Simulation summary

At the DFT-PBEsol level, a (001)-oriented surface of cubic ZrGe (Fm3̄m) (21.6 Å thick) shows a workfunction of 4.3 eV.

According to DFT-PBE, the (11-20) surface of Ga3Al2As5 (R3m) (6.1 Å film) has a specific surface energy of 0.7 J/m2.

At the RPBE+D3 level, a neutral Vac_Se center in cubic ordered CdSe₀.₇₅S₀.₂₅ (Pm3̄m) (32-atom cell, μi = μi(pure element)) (remark: doubtful: it includes the strain energy of another functional's geometry) shows a formation energy of 1.9 eV.

At the DFT-PBEsol level, hexagonal TiNbN₂ (P6̄m2) shows a lowest Γ-point phonon frequency excluding acoustic modes (imaginary reported as negative) of 202.5 1/cm.

According to DFT-PBEsol, rhombohedral TiBiSc₂O₆ (R3) has a ΔEf of -2.8 eV/atom.

At the DFT (LDA) level, a neutral As-on-In antisite (next to 1 As and 5 Br) in a sheet of Bi2In2As3Br3 (20-atom cell, from the pure elements) (remark: doubtful: it includes the strain energy of another functional's geometry) shows a formation energy of 1.3 eV.

At the DFT-PBE level, a Cu_Mg center (site 7 of 7) in orthorhombic Mg₁₄ZnGa (Amm2) (substituted fraction x = 1/28) (remark: doubtful) shows an energy of substitution of 0.0 eV.

At the hybrid DFT (HSE06) level, the (100) surface of Al2O3 (Pbcn) (14.2 Å film) shows an E_vac − E_CBM of 1.6 eV. As measured, Al2O3 (phase not stated) has an electron affinity of 1.35 eV.

According to DFT (r2SCAN), trigonal Cd₂Zn₂S₃Se (P3m1) has a theoretical max. energy gap near EF of 1.722 eV and a theoretical energy separation between the highest filled and lowest empty states of 1.722 eV.

At the SCAN level, monoclinic Sb₂NbVO₁₀ (Pm) (remark: doubtful: it includes the strain energy of another functional's geometry) shows a ΔEf of -1.9 eV/atom.

According to r²SCAN+D3(BJ), Au substituting for Cd in PbCdTe2 (R3m) (1 in 7) (remark: doubtful) has an energy of substitution of 1.2 eV.

At the DFT-PBE level, Fe substituting for Ni in Co3NiSi8 (I4/mmm) (1 in 4) shows an energy of substitution of 0.5 eV.

According to PBE+D3(BJ), a 2D sheet of trigonal TiSTe (P3m1) (1L) (remark: doubtful) has a workfunction of 4.6 eV.

According to PBEsol+U, tetragonal CdCuF₄ (I4/mcm) has a theoretical E_gap of 2.8 eV.

At the DFT-PBEsol level, a (112̄0)-oriented surface of rhombohedral ordered Sc₀.₅In₀.₅N (R3̄m) (6.5 Å thick) shows an E_vac − E_CBM of 4.0 eV.

According to DFT (LDA), the (100) surface of Ge3Si (P-4m2) (5.9 Å film, hydrogen-capped) has an IP of 4.7 eV.

According to DFT-PBEsol, Cd6Se5S (P31m) has a GH of 15.32 GPa, an E_VRH of 41.93 GPa, an enthalpy of mixing ΔH_mix from the P63mc end members CdSe and CdS of 1.688 meV per atom, a νH of 0.369, a polycrystalline P-wave velocity of 3.649 km s⁻¹ and a S-wave velocity of the polycrystalline material of 1.663 km s⁻¹.

According to DFT-PBEsol, the (111) surface of L12 LaSn3 (Pm-3m) (5.6 Å film) (remark: doubtful) has a near-Fermi-level density of states (DOS, window half-width ≈ 0.2 eV) of 0.682 states/eV per atom.

According to PBE+D3, a Sn_Ga center (next to 4 As) in orthorhombic Ga₂AlNAs₂ (Imm2) (substituted fraction x = 1/10) (remark: doubtful: it includes the strain energy of another functional's geometry) has an energy of substitution of 1.0 eV.

At the DFT (LDA) level, a 2D sheet of trigonal ZrSeTe (P3m1) (2 layers thick) shows a near-Fermi-level density of states (DOS, window half-width ≈ 0.2 eV) of 0.254 states/eV per atom.

According to DFT-PBEsol, rhombohedral KO₃Br (R3m) has a theoretical minimum direct energy gap of 3.921 eV.

According to PET-OMat-S (machine-learned potential), monoclinic CdGeSn₄S₃Se₃ (P2/m) has a volume per atom of 25 A^3/atom.

According to optB88-vdW, a (101̄1)-oriented surface of rhombohedral Li₃Al₂ (R3̄m) (11.1 Å thick) has a theoretical E_gap of 0.0 eV.

At the DFT-PBEsol level, the (100) surface of orthorhombic PtSi (Pnma) (16.8 Å film) (remark: doubtful: the k-mesh, or the interpolation on it, may be too coarse) shows a near-Fermi-level density of states (DOS, window half-width ≈ 0.2 eV) of 0.312 states/eV per atom.